NH2/H-terminated Si(100)-(2×1) (one of each per dimer, all NH2 on the same side of the dimer row), band of the rock of CH3 bonded to Si (the highest in wavenumber of 3 such; 3 modes per cell) at the reacting site after the step N-H* + SiMe3(NMe2) → N-SiMe3* + HNMe2, lateral cell size 1.2 nm² by rev-vdW-DF2 (remark: not checked against measurements; the product may have lower forms) → infrared band strength per cell for out-of-plane polarisation 34 km/mol